Calculations on LiNiAmF6 (P-31c) with r2SCAN+U yield a μ_Ni of -1.75 μB, a μ_Am of 5.42 μB and a μ_F of -0.03 μB.